* cubic RbCl(110)/cubic InP(110) heterojunction: r2SCAN+rVV10 with HSE06 band edges valence band step from InP to RbCl -3.01 eV, conduction band step from InP to RbCl 1.90 eV
* cubic NaCl(110)/tetragonal AgGaS2(101) heterojunction: r2SCAN+rVV10 with HSE06 band edges valence band step from AgGaS2 to NaCl -2.19 eV, conduction band step from AgGaS2 to NaCl 2.22 eV
* cubic CaS(100)/tetragonal Rb2HgO2(001) heterojunction, lattice match 2: r2SCAN+rVV10 with HSE06 band edges valence band step from Rb2HgO2 to CaS -0.300 eV, conduction band step from Rb2HgO2 to CaS -0.297 eV
* Fm-3m LiBr(100) on P-62m CaP(10-10): r2SCAN+rVV10 with HSE06 band edges valence band step from CaP to LiBr -3.71 eV, conduction band step from CaP to LiBr 1.39 eV
* Pnma Sr2Si(010) on R-3c Al2O3(0001), fit 2: r2SCAN+rVV10 with HSE06 band edges valence band step from Al2O3 to Sr2Si 5.96 eV, conduction band step from Al2O3 to Sr2Si -1.45 eV
* P-3m1 MgI2(0001) on Immm CsS(101): r2SCAN+rVV10 with HSE06 band edges valence band step from CsS to MgI2 -3.10 eV, conduction band step from CsS to MgI2 -1.66 eV
* trigonal SiO2(10-10)/hexagonal AlN(11-20) heterojunction: r2SCAN+rVV10 with HSE06 band edges valence band step from AlN to SiO2 -2.37 eV, conduction band step from AlN to SiO2 -0.146 eV
* Fm-3m LiCl(100) on P-3m1 SrZn2P2(0001): r2SCAN+rVV10 with HSE06 band edges valence band step from SrZn2P2 to LiCl -3.47 eV, conduction band step from SrZn2P2 to LiCl 2.98 eV